Calculations on the (010) surface of MgCd3Te4 in Cm (9.2 Å film) with hybrid DFT (HSE06) yield an avg. NN distance rNN of 2.771 angstrom, a slab thickness between the outermost nuclei of 7.405 angstrom and a smallest interatomic separation of 2.728 angstrom. With PET-MAD-S 1.6 (machine-learned potential), we obtain for monoclinic Br1 Cl3 I2 Rb2 Te1 in Cm, monoclinic a Voigt–Reuss–Hill shear modulus of 4.43 GPa, a Hill Young's modulus EH of 11.54 GPa, a highest phonon frequency at q = 0 for the cell used in the calculation of 250.7 cm-1, an E_mix (ref. Rb2TeBr4I2 and Rb2TeCl4I2, both I4/m) of 1.019 meV atom⁻¹, a Poisson's ratio (Hill) of 0.302 and an isotropic aggregate VP of 2.055 km/s. Calculations on the (110) face of tetragonal Fe8 Ga1 in I4/mmm, tetragonal (6.0 Å film) with DFT (r2SCAN) yield an avg. NN distance rNN of 2.464 angstrom, a slab thickness between the outermost nuclei of 4.228 angstrom and a smallest interatomic separation of 2.447 angstrom. Calculations on monoclinic As2 S5 in C2/c, monoclinic with r2SCAN+D3(BJ) yield an a of 14.23 angstrom, a b of 8.630 angstrom, a unit cell dimension c of 6.196 angstrom and a β (conventional cell) of 112.0 deg. With PBE0, we obtain for rhombohedral ordered RuSi0.75Ge0.25 in R3, rhombohedral (remark: doubtful: it includes the strain energy of another functional's geometry) an E_mix (ref. RuSi and RuGe, both P213) of 10.79 meV atom⁻¹. Calculations on rhombohedral Au2 Cu3 in R-3m, rhombohedral with DFT (r2SCAN) yield a D(E) averaged from about 0.4 eV below to about 0.4 eV above EF of 0.280 states/eV per atom. With DFT (PBEsol), we obtain for the (010) face of orthorhombic Al1 Pt5 in Cmmm, orthorhombic (5.8 Å film) a work function Φ of 5.47 eV. With BEEF-vdW, we obtain for HfPdSi in P31m a D(E) averaged from about 0.4 eV below to about 0.4 eV above EF of 0.428 states/eV per atom. Calculations on Er incorporated on the Sn sublattice in stannite-type Cu2CdSnS4 (1 in 4) with DFT (r2SCAN) (remark: doubtful: the result may have an error that comes from the set-up or the analysis) yield a computed largest energy gap near the Fermi level of 0.353 eV. In experiments on undoped Cu2CdSnS4 (tetragonal, I-42m), the band gap is 1.38 eV. With PBEsol+D3(BJ), we obtain for neutral antisite P on the N sublattice (site 2 of 2) in triclinic As3 In6 N2 P1 in P1, triclinic (24-atom cell, from the pure elements) (remark: doubtful: it includes the strain energy of another functional's geometry) a formation energy E_f of -0.72 eV. Calculations on a neutral Cu vacancy (next to 5 Al, 2 Cu and 3 Pt) in monoclinic Al4 Cu3 Pt2 in P2/m, monoclinic (36-atom cell, from the pure elements) with DFT-LDA (remark: doubtful: it includes the strain energy of another functional's geometry) yield a formation energy E_f of 0.58 eV. Calculations on BaPdSn in P213 with SevenNet-0 (machine-learned potential) yield a Voigt–Reuss–Hill shear modulus of 4.57 GPa, a Hill Young's modulus EH of 13.21 GPa, a single-crystal elastic constant C11 of 41.32 GPa, a single-crystal elastic constant C12 of 37.87 GPa, a single-crystal elastic constant C44 of 8.58 GPa and a Poisson's ratio (Hill) of 0.444.